Crystal  Symmetry  Case  Method  Remark  Result
the hcp Ru(0001) / 4 atomic planes of fcc Ir(111) / hcp Ru(0001) junction  -  listed from the bottom up, strained by up to 0.4%, close-packed rows parallel  r²SCAN  an idealized interface  layer spacing where the lower ruthenium meets the iridium 2.17 Å; minimum interatomic distance d_min(Ru–Ir) across the Ru(bottom)/Ir interface 2.68 Å
gas-phase dissociation Rh(acac)(chd) → Rh(acac) + chd  -  acac: acetylacetonato, chd: 1,3-cyclohexadiene  ωB97M-V//ωB97X-D3(BJ)  not checked against measurements; a ground state's spin is unsure; spin-contaminated  energy required to break the bond at T = 0 K 2.94 eV
single Li atom on unsupported monolayer hexagonal BN with one B vacancy at 2% equibiaxial tensile strain  -  -  RPBE on r2SCAN+rVV10 geometries  the same calculation in r2SCAN+rVV10 missed its lab check  depth of the deepest binding site below the free-atom energy (positive if bound) 4.87 eV; energy at the penetration transition state, referenced to the free atom -3.50 eV; energy at the global minimum site vs. adatom on the pristine sheet -4.93 eV; energy of the penetration transition state referenced to the adatom on the pristine sheet -3.56 eV
the gas-phase dissociative electron attachment e⁻ + S(OMe)2 → S(OMe) + OCH3⁻  -  -  r2SCAN-D4//ωB97X-D3(BJ)  not checked against measurements  thermodynamic threshold (T = 0 K) 1.11 eV
amorphous mixed oxide of indium, gallium and zinc in the atomic proportions 4:2:3  -  O atom (bonded to 1 In and 2 Zn; 3.91 Å from the defect) at an O vacancy holding one H (charge +1; as H on metal; the missing O was bonded to 2 In and 2 Zn; nearest metals In at 2.0 Å, Zn at 2.2 Å, In at 2.3 Å, Zn at 2.6 Å and In at 3.4 Å)  r²SCAN  not checked against measurements; a learned potential made the glass; without the cell's charged background, about 0.2 eV higher per unit of positive charge; with the core hole its sign may differ  initial-state O 1s core-level binding energy shift relative to the O average in the defect-free film -0.30 eV; O 1s binding energy shift without final-state effects, relative to the same atom in the absence of the defect 0.04 eV
an O vacancy with added Cl near the interface of amorphous SiO2 on amorphous InGaZnO4 (model 2)  -  0.4 Å into the amorphous SiO2 from interface 1  r²SCAN  one site in one model; includes a wider rearrangement of the stack; not checked against measurements  dissociation energy for release of a free Cl atom, defect charge q = +1 in both initial and final states 4.55 eV; dissociation energy for release of a free Cl atom, EF = E_VBM of a-InGaZnO4 3.70 eV; detachment energy of chlorine as a free atom when the Fermi level lies at midgap of amorphous InGaZnO4 4.43 eV; dissociation energy for release of a free Cl atom, EF = E_CBM of a-InGaZnO4 3.68 eV
dissociation of adsorbed ScBr into adsorbed Sc and adsorbed Br on Al/Sc-terminated Al3Sc(111)  -  -  RPBE//rev-vdW-DF2  this method puts whole depositions too far uphill  reaction energy E_rxn, non-interacting separate adsorbates 1.00 eV
a-InGaZnO4 obtained at a quenching rate of 270 K ps⁻¹  -  Zn atom (with a share of the trapped electrons; neighbours O at 2.02, 2.04 and 2.19 Å; nearest metal Ga at 2.64 Å; 1.73 Å from the defect) at an O vacancy (charge 0; the missing O was bonded to 1 In, 2 Ga and 1 Zn; nearest metals Ga at 1.5 Å, Zn at 1.7 Å, Ga at 2.4 Å, In at 2.5 Å and In at 3.5 Å)  r²SCAN  not checked against measurements; a learned potential made the glass; with the core hole its sign may differ  initial-state Zn 1s core-level binding energy shift relative to the Zn average in the defect-free film 0.59 eV; Zn 1s binding energy shift without final-state effects, relative to the same atom in the absence of the defect 0.56 eV
O-terminated TiN(111) with 1 ML O on the sites of the next N layer and H on 1/3 of the O atoms  -  reaction O-H* + HfCl4 → O-HfCl3* + HCl, slab cell with a surface area of 0.93 nm²  RPBE//r2SCAN+rVV10  r2SCAN+rVV10 missed its lab check on barriers; a higher saddle may lie on the way; other bonds change too  ETS relative to the separated reactants 0.72 eV
the reaction CH3O* → HCHO* + H* on Sc/Si-terminated ScSi(010) (axes c < a < b)  -  -  rev-vdW-DF2  -  breaking C-H bond distance at the TS 1.93 Å; ν_imag of the transition state (magnitude, slab frozen) 617 1/cm; net Bader charge of the adsorbate at the transition state -1.25 e; ZPE correction to the forward barrier -0.21 eV
cyclo-CH2CH2CH2CHCH adsorption structure on Cu(111)  -  -  optB88-vdW//rev-vdW-DF2  the same calculation in rev-vdW-DF2 missed its lab check  ΔE_ads (negative for stable adsorption) -0.65 eV; E_f (vs. CH4(g), H2(g)) 4.15 eV
VCp2 adsorbed on α-cristobalite SiO2(101) with 4.9 single silanols per nm²  -  adsorbed without dissociation, 0.61/nm²  RPBE-D3//r2SCAN+rVV10  the same calculation in r2SCAN+rVV10 missed its lab check  binding energy to the surface (negative if bound) -0.63 eV
aluminum (Al)  Fm-3m, #225  unsupported (111) film with a thickness of 0.69 nm, made, 3 layers of atoms, upper face decorated with ordered oxygen adatoms at an areal density of 7.3 nm⁻²  PBEsol on rescaled r2SCAN geometries  this method missed its lab check on elements' work functions  (Φ_top + Φ_bottom)/2 4.13 eV
amorphous In-Ga-Zn oxide (In:Ga:Zn = 1:3:2)  -  Zn atom (neighbours O at 1.91, 1.94, 1.96 and 2.32 Å; nearest metal Ga at 2.82 Å; 2.35 Å from the defect) at interstitial H (charge +1; as a hydroxyl; nearest metals Zn at 2.4 Å, Zn at 2.5 Å, Ga at 2.6 Å, Zn at 2.7 Å and In at 2.7 Å)  HSE06 on r2SCAN geometries  such values missed their lab check; a learned potential made the glass  C_Q(⁶⁷Zn) 31.9 MHz; ηQ 0.45
Si(111) whose top-layer Si atoms each carry one H  -  etch step (*Si)3SiH + H2O2(g) → (*Si)2SiH(OH) + *Si(OH) (H2O2 breaking the Si-Si back bond), A = 1.15 nm² per surface cell  HSE06-D3(BJ)//r2SCAN+rVV10  not checked against measurements  pre-reaction adsorption energy, negative for a bound state -0.17 eV; reaction energy ΔEr from the isolated reactants to the product -3.37 eV
Hf0.5Zr0.5O2 with the monoclinic P21/c structure and dual cation substitution by La (12.5%) and W (6.25%)  -  unstressed, disorder represented by a single Hf13Zr13La4W2O64 quasirandom cell  r2SCAN+rVV10  not checked against measurements; the monoclinic phase is strongly distorted  ⟨ε∞⟩ 4.77